Computed values

formula  space group  system  theory  phonon frequency at 50% of cumulative κ_lat (grain size 100 nm) [cm⁻¹]  phonon frequency at 90% of cumulative κ_lat (grain size 100 nm) [cm⁻¹]
Na2Ti3Cl8  C2/m  at 300 K  r2SCAN+U  49  134